First-principles data

Calculations on VNi3 [I4/mmm] (on the lattice of NbNi3) with DFT (PBEsol) yield a ⟨d<sub>NN</sub>⟩ of 2.538 angstrom and a mean distance between the vanadium site and the 12 closest atoms of 2.563 angstrom.
With DFT (PBEsol), we obtain for ordered Hg<sub>0.5</sub>Cd<sub>0.5</sub>S [P3m1] (lattice parameters set to HgZnS<sub>2</sub> values) a ⟨d<sub>NN</sub>⟩ of 2.423 angstrom and a mean distance between the cadmium site and the 4 closest atoms of 2.422 angstrom.
With DFT (PBEsol), we obtain for AlB2-type zirconium diboride [P6/mmm] (+1.6% [11-20] uniaxial strain, lateral dimensions fixed) a ⟨d<sub>NN</sub>⟩ of 2.055 angstrom, a d<sub>min</sub>(B–first shell) of 1.819 angstrom and a longest B–neighbour distance in the first coordination sphere of 1.844 angstrom.
With DFT (PBEsol), we obtain for platinum ([110]–[001] shear strain: +3.6%) a ⟨d<sub>NN</sub>⟩ of 2.735 angstrom, a d<sub>min</sub>(Pt–first shell) of 2.735 angstrom and a longest Pt–neighbour distance in the first coordination sphere of 2.806 angstrom.
With DFT (r2SCAN), we obtain for YSc2GaN4 [Cmmm] (on the lattice of YSc2InN4) a ⟨d<sub>NN</sub>⟩ of 2.296 angstrom and a mean distance between the gallium site and the 6 closest atoms of 2.271 angstrom.
Calculations on SrCd<sub>2</sub>Si<sub>2</sub> [I4/mmm] (lattice parameters set to SrCd<sub>2</sub>Ge<sub>2</sub> values) with DFT (PBEsol) yield a ⟨d<sub>NN</sub>⟩ of 2.779 angstrom and a mean distance between the silicon site and the 5 closest atoms of 2.733 angstrom.
With DFT (PBEsol), we obtain for vanadium diboride [P6/mmm] (lattice parameters set to TaB<sub>2</sub> values) a ⟨d<sub>NN</sub>⟩ of 1.997 angstrom and a mean distance between the vanadium site and the 12 closest atoms of 2.425 angstrom.
Calculations on alpha-Zr<sub>2</sub>N<sub>2</sub>S (under biaxial strain of +2% in the (0001) plane, other dimensions fixed) with DFT (PBEsol) yield a ⟨d<sub>NN</sub>⟩ of 2.288 angstrom, a d<sub>min</sub>(N–first shell) of 2.150 angstrom and a longest N–neighbour distance in the first coordination sphere of 2.159 angstrom.
With DFT (PBEsol), we obtain for ZrMo<sub>2</sub> [Fd-3m] (lattice parameters set to ZrZn<sub>2</sub> values) a ⟨d<sub>NN</sub>⟩ of 2.721 angstrom and a mean distance between the molybdenum site and the 6 closest atoms of 2.573 angstrom.
Calculations on Ti<sub>2</sub>RuAl [P4/mmm] (lattice parameters set to Ti<sub>2</sub>RuCu values) with DFT (PBEsol) yield a ⟨d<sub>NN</sub>⟩ of 2.613 angstrom and a mean distance between the aluminum site and the 8 closest atoms of 2.673 angstrom.
Calculations on ruthenium disulfide [Pa-3] (lattice parameters set to RuSe<sub>2</sub> values) with DFT (PBEsol) yield a ⟨d<sub>NN</sub>⟩ of 2.383 angstrom and a mean distance between the sulfur site and the 4 closest atoms of 2.441 angstrom.
Calculations on rock-salt MgSe [Fm-3m] (+1.8% shear strain between [110] and [001]) with DFT (PBEsol) yield a ⟨d<sub>NN</sub>⟩ of 2.725 angstrom, a d<sub>min</sub>(Se–first shell) of 2.725 angstrom and a longest Se–neighbour distance in the first coordination sphere of 2.725 angstrom.
Calculations on HfAl3 [I4/mmm] (on the lattice of TiAl3) with DFT (PBEsol) yield a ⟨d<sub>NN</sub>⟩ of 2.699 angstrom and a mean distance between the hafnium site and the 12 closest atoms of 2.810 angstrom.
With DFT (PBEsol), we obtain for AuCd [Pmma] (on the lattice of MgCd) a ⟨d<sub>NN</sub>⟩ of 2.992 angstrom and a mean distance between the gold site and the 12 closest atoms of 3.073 angstrom.
Calculations on gallium antimonide (under biaxial strain of +1.5% in the (110) plane, other dimensions fixed) with DFT (PBEsol) yield a ⟨d<sub>NN</sub>⟩ of 2.667 angstrom, a d<sub>min</sub>(Sb–first shell) of 2.667 angstrom and a longest Sb–neighbour distance in the first coordination sphere of 2.677 angstrom.
Calculations on CuAl5 [P2/m] (on the lattice of AgAl5) with DFT (PBEsol) yield a ⟨d<sub>NN</sub>⟩ of 2.765 angstrom and a mean distance between the copper site and the 12 closest atoms of 2.818 angstrom.